DFT results

We ran r2SCAN+rVV10 on perovskite-phase CaTiO₃ with Sn occupying 6 of the Ti sites in 8 formula units (one special quasirandom structure, stress-free) (remark: not checked against measurements) and found that its ΔE vs. 0.25 CaTiO₃ (perovskite) + 0.75 CaSnO₃ (perovskite) is 31.0 meV per formula unit.